Simulation summary

According to rVV10, ordered BaLaAs0.5P0.5 (space group Imma) has a calculated electronic band gap of 0.00 eV.
According to DFT (r2SCAN), CuAgV2O6 (space group R3) has an electron band mass of 2.04 mₑ.